Calculated properties

At the r²SCAN level, Zn$_{Al}$ in CaF2-type Al$_{2}$Pt (1-in-16 replacement) shows a substitution energy of 0.9 eV.

According to MS1, Zn substituting for Ti in beta-Ti3Au (space group Pm-3n) (1 in 24) (remark: doubtful: it includes the strain energy of another functional's geometry) has a substitution energy of 0.9 eV.

According to GGA-PBEsol, the yttrium silver zirconium sulfide YAgZrS$_{4}$ (space group Imma) has a calculated widest gap near the Fermi level of 0.394 eV and a calculated gap between filled and empty levels of 0.394 eV.

At the LDA level, neutral Cr$_{Mo}$ in molybdenum chromium carbide MoCrC (space group P3m1) (27 atoms per supercell) shows a density of states within about 0.4 eV of the Fermi level of 0.764 states/eV per atom.

At the GGA-PBEsol level, the (11-20) surface of ZnInAsSe (space group R3m) (8.3 Å film) shows a surface energy of 0.4 J/m2.

According to HSE12s, the (111) facet of Ir-Rh compound IrRh$_{3}$ (space group Pm-3m) (film thickness 4.4 Å) (remark: doubtful: it includes the strain energy of another functional's geometry) has a surface energy of 2.4 J/m2.

At the BEEF-vdW level, Hf$_{Pt}$ in platinum boride Pt$_{2}$B (space group P6$_{3}$/mmc) (dopant: Hf, 2.78%) shows a density of states within about 0.4 eV of the Fermi level of 0.455 states/eV per atom.

At the HSE level, a neutral vanadium antisite on the Zn site in zinc vanadium oxide Zn$_{2}$V$_{3}$O$_{8}$ (space group C2/m) (26 atoms per supercell) shows a calculated widest gap near the Fermi level of 1.715 eV, a calculated gap between filled and empty levels of 1.715 eV, a net spin moment of the cell of 9 μB and a largest spin moment on one atom of 1.217 μB.

At the r²SCAN level, the (10-11) facet of Ru-Co compound Ru$_{4}$Co (space group R-3m) (film thickness 9.1 Å) shows a net moment of 0.6 μB/atom.

At the optB88-vdW level, the (001) facet of Sr-Ga compound Sr$_{5}$Ga$_{2}$ (space group C2/c) (film thickness 8.1 Å) (remark: doubtful: it includes the strain energy of another functional's geometry) shows a surface energy of 0.6 J/m2.

At the r2SCAN+D3(BJ) level, a neutral Te vacancy (next to 1 Pt and 2 V) in a sheet of PtV2Te6 (27-atom cell) (remark: doubtful) shows a net spin moment of the cell of 9.585 μB.

At the LDA level, Te$_{As}$ (site 5 of 7) in indium gallium arsenide InGa$_{6}$As$_{7}$ (space group Cm) (1-in-21 replacement) (remark: doubtful: it includes the strain energy of another functional's geometry) shows a substitution energy of 0.6 eV.

According to r²SCAN, a sheet of LiO2Cl (space group P42/ncm) (2 layers) has a hole mass (harmonic mean over directions) of 3.267 m_e.

According to r2SCAN+rVV10, the (100) facet of orthorhombic inverse perovskite Sr$_{3}$SiO (film thickness 7.1 Å) has a surface energy of 0.7 J/m2.

At the GGA-PBEsol level, Pb$_{K}$ in potassium gold manganese bromide K$_{2}$AuMnBr$_{6}$ (space group P-1) (1-in-6 replacement) shows a lattice constant a of 6.966 Å, a lattice constant b of 7.067 Å, a lattice constant c of 7.928 Å and a change in volume per atom of 0.645 %.

According to N12, the lanthanum cobalt nickel oxide La$_{2}$CoNiO$_{5}$ (space group P-1) (remark: doubtful: it includes the strain energy of another functional's geometry) has an energy of formation of -2.2 eV/atom.